Calculated properties

Compound  Case  Theory  Remark  Isotropic value of the ⁶⁷Zn hyperfine A tensor [MHz]  Smallest-magnitude principal value of the ⁶⁷Zn hyperfine tensor [MHz]  Principal ⁶⁷Zn hyperfine coupling constant of intermediate magnitude [MHz]  Zinc-67 principal hyperfine parameter A of largest magnitude [MHz]
amorphous InGaZnO4 quenched at 270 K/ps  Zn atom (neighbours O at 1.94, 1.95, 2.05, 2.18 and 2.36 Å; nearest metal Zn at 2.74 Å; 4.52 Å from the defect) at interstitial H (charge 0; as H on metal; nearest metals Zn at 1.7 Å, Zn at 1.7 Å, Zn at 2.6 Å, Zn at 2.7 Å and Zn at 3.0 Å)  DFT (r2SCAN)  a learned potential made the glass; the isotropic part lacks core polarization; this form is never the stable one in HSE06  -12.6  -8.3  -12.3  -17.1